We ran DFT-LDA on S-site P (site 2 of 6) in Cd2HgS3 [No. 8] (1 in every 18 substituted) (remark: doubtful: it includes the strain energy of another functional's geometry) and found that its energy of substitution is 2.3 eV.
We ran HSE06 hybrid DFT on the (10-10) surface of LuRe2 [P63/mmc] (4.6 Å film) and found that its E_vac − E_F is 3.3 eV.
When CaCr2HfO6 [No. 146] is calculated with r2SCAN meta-GGA, the largest local magnetic moment (spin contribution) is 2.507 Bohr magnetons.
When Al-site Zn (site 2 of 3) in FeAl6 [No. 63] (1 in every 24 substituted) is calculated with BEEF-vdW (remark: doubtful: it includes the strain energy of another functional's geometry), the energy of substitution is 0.0 eV.
We ran HSE12 on a (100)-oriented film of ScHfSn (thickness ≈ 8 Å, indexed as {110} in the underlying tetragonal cell, Lu substituted for the outermost Sc) and found that its E_vac − E_F is 4.0 eV.
We ran SevenNet-l3i5 (machine-learned potential) on a neutral In vacancy defect (next to 1 As and 3 N) in In3Ga3N4As2 [No. 8] (36-atom host supercell, chemical potentials taken from the elemental phases) and found that its formation energy E_f is 0.1 eV.
When a neutral Pb vacancy defect (site 1 of 4) in Pb7SeTe6 [No. 2] (28-atom host supercell, chemical potentials taken from the elemental phases) is calculated with DFT-LDA (remark: doubtful: it includes the strain energy of another functional's geometry), the formation energy E_f is 2.1 eV.
We ran DFT (PBEsol) on Bi-site Zn in rhombohedral Ba2BiSbO6 (1 in every 4 substituted) (remark: doubtful) and found that its net spin magnetic moment per cell is 0.380 Bohr magnetons and its largest local magnetic moment (spin contribution) is 0.022 Bohr magnetons.
We ran SCAN+rVV10 on Sb-site Sn in YScSb2 [No. 166] (1 in every 14 substituted) (remark: doubtful: it includes the strain energy of another functional's geometry) and found that its energy of substitution is 1.2 eV.
We ran r2SCAN+rVV10 on KC2N5H4O6 [No. 1] (remark: doubtful) and found that its conduction-band effective mass is 3.67 m0.
When TiMn2Sb [No. 225] is calculated with BEEF-vdW, the magnetic moment per atom is 0.2 μB per atom.
We ran HSEsol on Hf5Fe2Au [No. 140] and found that its average DOS within approximately ±0.4 eV of the Fermi level is 0.633 states/eV per atom.
We ran DFT-LDA on Ta2PtPd4 [No. 12] (remark: doubtful: it includes the strain energy of another functional's geometry) and found that its heat of formation is -0.5 eV per atom.
When the Na2ThF6 (11-20) surface [No. 162] (5.6 Å thin film) is calculated with r2SCAN meta-GGA, the surface energy is 0.4 J m-2.
When Mn-site Cr (next to 4 Br and 2 S) in MnSbS2Br [No. 12] (25% Cr substitution) is calculated with r2SCAN meta-GGA, the net spin magnetic moment per cell is 19 Bohr magnetons and the largest local magnetic moment (spin contribution) is 4.500 Bohr magnetons.
When the CaNiRuGe2 (100) surface [No. 119] (8.0 Å thin film) is calculated with HSE06 hybrid DFT, the E_vac − E_F is 4.1 eV.
We ran MS2 on BiAlB2O6 [C2] (remark: doubtful: it includes the strain energy of another functional's geometry) and found that its mixing enthalpy with respect to C2 BiB3O6 and C2 BiAl3O6 is -32.87 meV atom⁻¹.
We ran DFT (PBEsol) on the NbNiSi (100) surface [No. 129] (8.8 Å thin film) and found that its surface energy is 3.0 J m-2.
When a neutral Ag vacancy defect in AgZn4 [No. 12] (30 atoms/cell) is calculated with DFT (PBEsol), the average DOS within approximately ±0.4 eV of the Fermi level is 0.280 states/eV per atom.
When Au2LiPO4 [No. 82] is calculated with DFT (PBEsol), the heat of formation is -1.2 eV per atom.
When ZnIn4P4S [No. 160] is calculated with SCAN+rVV10, the conduction-band effective mass is 0.09 m0.
When Ba6Ru2N6O [No. 148] is calculated with HISS, the largest local magnetic moment (spin contribution) is 0.899 Bohr magnetons.
When the RbMgRhCl6 (11-20) surface [No. 149] (9.4 Å thin film) is calculated with HISS, the IP is 8.4 eV.
We ran DFT (PBEsol) on a substitutional Rh atom in hexagonal diamond silicon [No. 194] (1 in every 36 substituted) and found that its calculated ε(lowest unoccupied) − ε(highest occupied) is 0.000 eV.